Simulation summary

Ta2W4Mo [R-3m], +2.4% uniaxial strain along [0001] / r2SCAN / lattice parameter a 4.477 angstrom / c lattice constant 20.03 angstrom / ρ_calc 17.09 g/cm^3 / mean distance to the closest neighbouring atom 2.735 angstrom / shortest bond length from Mo to its first coordination sphere 2.750 angstrom / longest Mo–X distance (X = first-shell neighbor) 2.829 angstrom
Pb2CuO2Cl2 [I4/mmm] / r2SCAN / DOS near E_F (about ±0.2 eV) 0.140 states/eV per atom
AuRhO₂ [P6₃/mmc, hexagonal] / SevenNet-0 (machine-learned potential) / C44 26.86 GPa / VRH Poisson's ratio 0.414 / longitudinal sound velocity v_l (polycrystalline) 4.370 km s⁻¹ / aggregate shear-wave velocity V_S 1.673 km s⁻¹ / θ_D from elastic constants 238.3 K
FePd₃Ag [Cmcm, orthorhombic] / PBEsol (remark: without LO-TO splitting) / highest-frequency Γ mode without LO–TO splitting 223 cm^-1
CsY2TlS4 [P-6m2] / SG4 / reciprocal of the direction-averaged inverse hole effective mass 0.680 m_0 / G_H 26.83 GPa / Young's modulus E in the Hill approximation 67.73 GPa / C11 82.21 GPa / C12 29.01 GPa
α-tin selenide [Pnma, orthorhombic] / vdW-DF2 / m_e* 0.22 m_0
In₄AlP₃SbAs [Cc, monoclinic], ordered P1 structure with 100% unlike-atom pairs / PET-MAD-S 1.6 (machine-learned potential) / formation energy from the elements -0.36 eV/atom
In₃Al₃As₄Sb₂ [Cm, monoclinic] / PET-OMAD-S (machine-learned potential) / compression modulus 54 GPa
HfZrTa4Mo2C6 [Pm] / PET-OMat-S (machine-learned potential) / formation energy from the elements -0.53 eV/atom
SrLa₂Se₂F₄ [I4/mmm, tetragonal] / r2SCAN / m_e* 0.54 m_0
ZrCu₄Mg [F-43m, cubic] / r2SCAN / ρ_calc 7.145 g/cm^3 / mean distance to the closest neighbouring atom 2.614 angstrom / lattice parameter a 7.005 angstrom / average distance from the Mg site to its 16 nearest neighbors 2.936 angstrom
1T-TaS2 [P-3m1] / r²SCAN+rVV10 / C13 12.55 GPa / C33 48.87 GPa / C44 15.53 GPa / VRH Poisson's ratio 0.218
chalcopyrite zinc tin phosphide [I-42d, tetragonal], +3% biaxial (110) strain at constant perpendicular cell length / r2SCAN / E(ε) − E(0) 21.21 meV/atom / average in-plane normal stress (+ tensile, − compressive) 4.743 GPa
RhSn₄ [P3₁21, trigonal], under 2 GPa pressure / HISS / theoretical band-gap energy 0.00 eV
C5H10N2O6 [P21], at 2 GPa / M06-2X / theoretical minimum direct energy gap 9.615 eV
Pt₄In₃Sn [I4/mmm, tetragonal] / r2SCAN / θ_D from elastic constants 116.2 K
Zn₄PbTe₅ [R-3m, rhombohedral] / r2SCAN / ρ_calc 7.219 g/cm^3 / mean distance to the closest neighbouring atom 2.901 angstrom / lattice parameter a 4.142 angstrom / c lattice constant 51.41 angstrom / average distance from the Zn site to its 6 nearest neighbors 2.887 angstrom
Cs₂NaSbO₄ [I-4, tetragonal], under 2 GPa pressure / HSE06 / average volume per atom 20.8 Å3/atom
ZnNbVO₆ [Cm, monoclinic], +2% uniaxial deformation along [100] / r2SCAN / reciprocal of the direction-averaged inverse hole effective mass 1.673 m_0 / E(ε) − E(0) 1.779 meV/atom / uniaxial stress (tension positive) 2.644 GPa
La₂TaNbO₈ [P2, monoclinic] / GW (G₀W₀@r²SCAN) / theoretical band-gap energy 5.38 eV
TiCr3C2N2 [C2/m] / HSE06 / average volume per atom 8.4 Å3/atom
rhombohedral perovskite potassium niobate, (10-10) biaxial strain, ε = -1% / PBEsol / theoretical minimum direct energy gap 2.756 eV
TaMn₂In [P4/mmm, tetragonal], opposite spins on successive (001) layers / PBEsol / net magnetic moment μ 0.00 Bohr magnetons per atom
Mg4Se2STe [I-42m] / PET-OMat-S (machine-learned potential) (remark: without LO-TO splitting) / highest-frequency Γ mode without LO–TO splitting 307 cm^-1
Sn3PtS7Te [R3m], +3% uniaxial strain along [0001] / r2SCAN / average volume per atom 24.8 Å3/atom
V3Nb [Cmcm] / LDA / DOS near E_F (about ±0.2 eV) 1.677 states/eV per atom
Na₂H₄InO₄Cl [P4/nmm, tetragonal] / HSE06 / average volume per atom 13.4 Å3/atom
molybdenum dioxide [Fm-3m, cubic] / OFR2 / net magnetic moment μ 0.67 Bohr magnetons per atom
GaSF [P3m1, trigonal], under 0.5 GPa pressure / QSGW / theoretical band-gap energy 6.16 eV
aluminum selenide [Pna2₁, orthorhombic], under 1.5 GPa pressure / r2SCAN / lattice parameter a 6.425 angstrom / unit cell dimension b 11.13 angstrom / c lattice constant 11.88 angstrom / ρ_calc 4.551 g/cm^3 / mean distance to the closest neighbouring atom 2.407 angstrom / shortest bond length from Se to its first coordination sphere 2.343 angstrom; vs observed: Al2Se3 (α) at ambient pressure: density = 3.91 g/cm³
C₆N₆O₃ [P2₁, monoclinic] / rVV10 / m_e* 2.49 m_0
Hf₃S₅Te [P31m, trigonal] / vdW-DF-cx / reciprocal of the direction-averaged inverse hole effective mass 0.350 m_0